Within HSE06, a Si vacancy with added 2 H near the interface of SiO2 on 4H-SiC(11-20) (2.3 Å into the 4H-SiC from interface 1) (remark: one site in one model; the defect moves or rebonds away from this site; not checked against measurements) is found to have a binding energy (positive if bound) relative to 2 free H atoms (charge -1 before and after) of 7.90 eV and a binding energy (positive if bound) relative to 2 free H atoms (Fermi level at mid-gap of 4H-SiC) of 6.71 eV.
Within r2SCAN, O vacancy decorated with 2 H atoms near the amorphous HfO₂/amorphous InGaZn₄O₇ interface (d_int = 0.2 Å (in a-HfO₂, from interface #1)) (remark: one site in one model; not checked against measurements) is found to have a binding energy (positive if bound) relative to 2 free H atoms (charge 0 before and after) of 5.70 eV.
Within HSE06, an O vacancy decorated with 2 H near the interface of amorphous SiO₂ on amorphous InGaZnO₄ (model no. 2) (d_int = 3.2 Å (in a-InGaZnO₄, from interface #1)) (remark: one site in one model; a nearby site is lower; a lower state of another sort isn't counted; a lower structure may be missing; the passivant doesn't stay bonded at the defect; not checked against measurements) is found to have a binding energy (positive if bound) relative to 2 free H atoms (charge +2 before and after) of 6.16 eV.
O vacancy decorated with 2 H atoms near the amorphous Al₂O₃/amorphous InGaZn₄O₇ interface (d_int = 0.2 Å (in a-InGaZn₄O₇, from interface #2)) was studied in HSE06 (remark: one site in one model; a lower structure may be missing; the passivant doesn't stay bonded at the defect; includes a wider rearrangement of the stack; not checked against measurements), where its binding energy (positive if bound) relative to 2 free H atoms (Fermi level at the VBM of amorphous InGaZn4O7) equals 10.38 eV and its binding energy (positive if bound) relative to 2 free H atoms (Fermi level at mid-gap of amorphous InGaZn4O7) equals 7.91 eV.
O vacancy decorated with 2 H atoms near the amorphous Al₂O₃/amorphous InGaZnO₄ interface (d_int = 2.0 Å (in a-Al₂O₃, from interface #1)) was studied in HSE06 (remark: one site in one model; a lower structure may be missing; not checked against measurements), where its binding energy (positive if bound) relative to 2 free H atoms (charge +2 before and after) equals 4.89 eV.
an O vacancy with added 2 H near the interface of amorphous HfO2 on amorphous In2O3 (1.0 Å into the amorphous HfO2 from interface 1) was studied in r2SCAN (remark: one site in one model; a lower structure may be missing; the passivant doesn't stay bonded at the defect; not checked against measurements), where its binding energy (positive if bound) relative to 2 free H atoms (Fermi level at the VBM of amorphous In2O3) equals 8.73 eV, its binding energy (positive if bound) relative to 2 free H atoms (Fermi level at mid-gap of amorphous In2O3) equals 7.60 eV and its binding energy (positive if bound) relative to 2 free H atoms (Fermi level at the CBM of amorphous In2O3) equals 6.48 eV.
an O vacancy with added 2 H near the interface of amorphous Al2O3 on bixbyite In2O3(001) (5.2 Å into the amorphous Al2O3 from interface 1) was studied in HISS (remark: one site in one model; not checked against measurements), where its binding energy (positive if bound) relative to 2 free H atoms (charge 0 before and after) equals 5.54 eV.
a Ga vacancy with added 2 H near the interface of amorphous Al2O3 on amorphous InGa3Zn2O8 (2.2 Å into the amorphous InGa3Zn2O8 from interface 1) was studied in HISS (remark: one site in one model; not checked against measurements), where its binding energy (positive if bound) relative to 2 free H atoms (Fermi level at the VBM of amorphous InGa3Zn2O8) equals 10.85 eV.
Within r2SCAN, an O vacancy with added 2 H near the interface of amorphous Al2O3 on β-Ga2O3(-201) (d_int = 1.1 Å (in a-Al₂O₃, from interface #1)) (remark: one site in one model; a lower structure may be missing; the passivant doesn't stay bonded at the defect; a nearby site is lower; a lower state of another sort isn't counted; includes a wider rearrangement of the stack; its depth differs with its charge; not checked against measurements) is found to have a binding energy (positive if bound) relative to 2 free H atoms (Fermi level at the VBM of β-Ga2O3) of 7.21 eV.
Within r2SCAN, a regular Si-Si bond with added 2 H near the interface of SiO2 on Si(001) (0.2 Å into the amorphous SiO2 from interface 2) (remark: one site in one model; not checked against measurements) is found to have a binding energy (positive if bound) relative to 2 free H atoms (charge 0 before and after) of 4.27 eV, a binding energy (positive if bound) relative to 2 free H atoms (Fermi level at the VBM of Si) of 4.27 eV, a binding energy (positive if bound) relative to 2 free H atoms (Fermi level at mid-gap of Si) of 4.27 eV and a binding energy (positive if bound) relative to 2 free H atoms (Fermi level at the CBM of Si) of 4.27 eV.
Within r2SCAN, O vacancy decorated with 2 H atoms near the amorphous Al₂O₃/amorphous In₃GaZn₂O₈ interface (d_int = 0.4 Å (in a-Al₂O₃, from interface #1)) (remark: one site in one model; a lower structure may be missing; the passivant doesn't stay bonded at the defect; not checked against measurements) is found to have a binding energy (positive if bound) relative to 2 free H atoms (Fermi level at the VBM of amorphous In3GaZn2O8) of 7.84 eV, a binding energy (positive if bound) relative to 2 free H atoms (Fermi level at mid-gap of amorphous In3GaZn2O8) of 6.66 eV and a binding energy (positive if bound) relative to 2 free H atoms (Fermi level at the CBM of amorphous In3GaZn2O8) of 5.48 eV.
a Si vacancy with added 2 H near the interface of Si3N4 on Si(001) (at a depth of 3.8 Å in the Si from interface 1) was studied in r2SCAN (remark: one site in one model; not checked against measurements), where its binding energy (positive if bound) relative to 2 free H atoms (charge +1 before and after) equals 5.98 eV.
an O vacancy with added 2 H near the interface of amorphous HfO2 on amorphous SiO2 (0.3 Å into the amorphous HfO2 from interface 1) was studied in HSE06 (remark: one site in one model; not checked against measurements), where its binding energy (positive if bound) relative to 2 free H atoms (charge +1 before and after) equals 4.12 eV, its binding energy (positive if bound) relative to 2 free H atoms (charge 0 before and after) equals 5.06 eV and its binding energy (positive if bound) relative to 2 free H atoms (Fermi level at the CBM of amorphous HfO2) equals 7.23 eV.
Within r2SCAN, a Ga vacancy with added 2 H near the interface of amorphous HfO2 on amorphous InGa3Zn2O8 (3.0 Å into the amorphous InGa3Zn2O8 from interface 1) (remark: one site in one model; includes a wider rearrangement of the stack; not checked against measurements) is found to have a binding energy (positive if bound) relative to 2 free H atoms (charge 0 before and after) of 7.59 eV, a binding energy (positive if bound) relative to 2 free H atoms (charge -1 before and after) of 8.66 eV and a binding energy (positive if bound) relative to 2 free H atoms (Fermi level at the CBM of amorphous InGa3Zn2O8) of 7.61 eV.